HfTiO4 (space group I-4m2) was studied in LAK (remark: doubtful: it includes the strain energy of another functional's geometry), where its energy of mixing from TiO2 and HfO2 in the I41/amd structure equals 20.91 meV/atom.